First-principles data

Task: estimate the r²SCAN result for CaSnTe$_{2}$ (P4/mmm, No. 123).
Answer: formation enthalpy -1.1 eV/atom